formula; symmetry; theory; formation energy [eV/atom]; experiment
monoclinic rubidium perrhenate; P2₁/c; DFT (r2SCAN); -2.03; RbReO4 (I41/a): formation enthalpy -1102.9 kJ/mol (298 K)
monoclinic In₂Ga₄O₉; C2/m; DFT (r2SCAN); -2.00; -
cubic PtSbAs; P2₁3; HSE06+D3; -0.65; -
monoclinic Au₅Cd; C2/m; DFT (r2SCAN); -0.10; -
tetragonal ThCo₂B₂; I4/mmm; DFT (r2SCAN); -0.48; -
tetragonal Ba₄MgAg₂Pb; I4/mmm; DFT (r2SCAN); -0.31; -
Rb2NaAlBi2; Ibam; r2SCAN+rVV10; -0.50; -
orthorhombic Rh₂BiAs; Pmn2₁; DFT (PBEsol); -0.32; -